Compound  Space group  Case  Theory  Remark  Isotropic ⁹⁵Mo hyperfine coupling a [MHz]  Axial ⁹⁵Mo hyperfine coupling b (A∥ = a + 2b) [MHz]
monoclinic HfO2  P21/c  Mo on Hf's site, charge 0, spin 1, about C1 symmetry, nucleus: Mo with 7 O at 2.01 to 2.19 Å, part of the defect and with the most spin  hybrid DFT (HSE06)  transition-metal guests' couplings missed their lab check; the orbital term is left out, and may be large  91.9  -9.50